rev-vdW-DF2 + harmonic transition-state theory gives inward N diffusion at Al-terminated θ-CuAl<sub>2</sub>(001) (adsorbed nitrogen at 5.5 atoms per nm² (4 per cell), only the most loosely bound atom below the surface, moving from its most favorable site at most 2.15 Å deep to the most favorable one between 2.15 and 5 Å deep) (remark: not checked against measurements; a whole plane shifted sideways, so it may depend on the slab's size) a log₁₀(k/s⁻¹) at 200 °C of 3.1, a log₁₀(k/s⁻¹) at 300 °C of 4.9 and a log₁₀(k/s⁻¹) at 400 °C of 6.1. r²SCAN molecular dynamics gives the recoil ejection of HfF5 from the surface of initially bare amorphous HfO2, then modified (O replaced by 2 F: 7.5 per nm²) (kick along the outward normal to the group HfF5 as a whole with ligands that it shared with its neighbours, which has 2 Hf-F and 4 F-Hf bonds to the surface and whose Hf lies 1.82 Å below the highest atom, 1.19 nm² cell at 0 K, one trajectory after a recoil of 16.5 eV) (remark: may be off, as the trajectory didn't conserve energy well; a learned potential made the glass) a maximum displacement magnitude among slab atoms when the HfF<sub>5</sub> has just cleared the surface of 2.14 angstrom. HSE06 predicts that W<sub>Ga</sub> in β-gallium(III) oxide (charge 0, spin 3/2, on the Ga site with 6 O at a mean 2.00 Å, about Cs symmetry, nucleus: W with 6 O at 2.07 to 2.14 Å, part of the defect and with the most spin) (remark: transition-metal guests' couplings missed their lab check; much of the isotropic part may be the PAW potential's error; the PAW potential made test molecules' isotropic parts too large; the orbital term is left out, and may be large; the isotropic part lacks core polarization; in a test radical the isotropic part was over 25% off the all-electron value) has an isotropic hyperfine parameter a for ¹⁸³W of -157 MHz. HSE06 (partly with r²SCAN force constants) + T-matrix and Boltzmann transport predicts that a K dopant on a Zn site in wurtzite OZn (space group #186) (defects of charge -1 at 1 × 10²⁰ cm⁻³, no scattering by free electrons or holes) (remark: the same calculation in r2SCAN missed its lab check on dopants that give free carriers; the defect's scattering is probably a little low; the longest shear waves are probably too slow) has an average phonon-defect relaxation rate 1/τ at 0.5 THz, force-constant change only of 0.096 ns⁻¹ and an average phonon-defect relaxation rate 1/τ at 1 THz, force-constant change only of 1.3 ns⁻¹. HSE06 predicts that a nearest-neighbor P<sub>C</sub>–B<sub>C</sub> pair in 4H-silicon carbide (space group P6<sub>3</sub>mc, no. 186) (4H polytype, charge +1, spin 1/2, on the quasi-cubic site of C and the quasi-cubic site of C, about C1 symmetry, nucleus: Si with 4 C at 1.88 to 1.90 Å, 4.76 Å from the atom with the most spin) has a ∫(ρ↑ − ρ↓) dV over the atom's Voronoi cell of 0.014 electrons, a l = 0 projected spin population in the atom's PAW sphere of 0.001 electrons, a l = 1 component of the spin population in the atom's PAW sphere of 0.007 electrons and a d-projected spin magnetization within the atom's PAW sphere of 0.003 electrons. r2SCAN predicts that an In atom (neighbours O at 2.08, 2.13 and 2.26 Å; H at 1.69 Å; nearest metal Ga at 3.37 Å; 1.69 Å from the defect) at an O vacancy with one H 2.7 Å away (charge -1; as H on metal; the missing O was bonded to 2 In and 1 Zn; the metals nearest to the vacant site are Zn at 1.7 Å, In at 1.7 Å, In at 2.3 Å, Zn at 3.2 Å and In at 3.3 Å) in amorphous InGaZnO4 of low density (5.53 g/cm³) (remark: not checked against measurements; a learned potential made the glass; metals trap two of the electrons, and in HSE06 such forms are almost never as stable as charge +1; without the cell's charged background, about 0.2 eV higher per unit of positive charge; with the core hole its sign may differ) has an initial-state In 1s core-level shift (CLS) from the mean In binding energy in the defect-free film of 0.27 eV and a change in the atom's initial-state In 1s binding energy on introducing the defect of -0.43 eV. r²SCAN ΔSCF gives a nearest-neighbor Mg<sub>B</sub>–B<sub>N</sub> pair in hexagonal boron nitride (at the measured lattice, charge -1, atom: B with 3 B at 1.62 to 1.87 Å, part of the defect) (remark: such values missed their lab check, which had only other elements) a B 1s binding energy shift with respect to the pristine bulk of -3.69 eV, an initial-state component of the boron 1s XPS chemical shift, referenced to the defect-free host of -2.72 eV and a final-state contribution to the B 1s core-level shift relative to the perfect crystal of -0.97 eV. r²SCAN on PBEsol geometries predicts that Sn solute substituting for Au at the 60° dislocation with Burgers vector 1/2⟨110⟩ in gold (space group Fm-3m, no. 225) (slip vector 1/2⟨110⟩ on (111), line sense along ⟨110⟩, one defect per 8.7 Å of dislocation length) (remark: this method missed its lab check in other metals) has an E<sub>b</sub> to the dislocation, positive if attractive of 0.21 eV. r2SCAN gives a nearest-neighbor La<sub>Zr</sub>–C<sub>O</sub> pair in monoclinic zirconium dioxide (energetically preferred configuration in each charge state) (remark: not checked against measurements) an acceptor ionization energy (0/−1) of 2.53 eV, a ∂(ε(0/-1) − E<sub>VBM</sub>)/∂P of -9 meV/GPa and a d[E<sub>C</sub> − ε(0/-1)]/dP of 10 meV/GPa. HSE06 ΔSCF on r²SCAN geometries predicts that the amorphous phase of In-Ga-Zn-O with 1:4:1 cation stoichiometry (defect-free quenched configuration #5) (remark: such values missed their lab check; a learned potential made the glass) has a shift in mean XPS binding energy difference (O 1s − In 3d), referenced to crystalline In<sub>2</sub>O<sub>3</sub> of 0.11 eV, a change in the average O 1s − Ga 2p binding energy difference relative to crystalline β-Ga<sub>2</sub>O<sub>3</sub> of -0.27 eV and a shift in mean XPS binding energy difference (O 1s − Zn 2p), referenced to crystalline ZnO of -0.14 eV. LC-ωPBE-D3(BJ)/SMD//B3LYP-D4 predicts that the aqueous cleavage of the Ga-O bond of [Ga(OH)3-OSi(OH)3]⁻ (a cluster model of a silicate of Ga) by F⁻ (3 added explicit waters, c(etchant) = 1 mol/L, via initial addition of the new group to the metal) (remark: this method missed its lab check; continuum solvation is poor at so high a charge; includes the metal's uptake of water; the metal may hold too few waters; forms with a further bridge, which can be much lower, were left out) has a G(product complex) − G(separated reactants) at 25 °C of 49.8 kJ mol⁻¹. r²SCAN molecular dynamics gives the recoil ejection of F from the surface of Si(111) with singly terminated top-layer atoms (0.9 per nm² carrying F instead of Cl, any others keeping Cl) (individual trajectory of fluorine recoiling perpendicularly outward from 0.46 Å below the slab's highest atom, initial kinetic energy 6.7 eV, 1 F–Si bond to the surface, 0 K, 1.15 nm² cell) a maximum restoring force on the F atom of 4.23 eV/Å, a vertical rise Δz of F at maximum force of 0.45 angstrom, an off-normal flight angle at the point of F escape of 1 degrees, a lateral kinetic energy of the F atom as it clears the surface of 0.00 eV, a lattice kinetic energy as the departing F atom clears the slab of 0.25 eV and a maximum atomic displacement in the slab as the F atom clears the surface of 0.52 angstrom.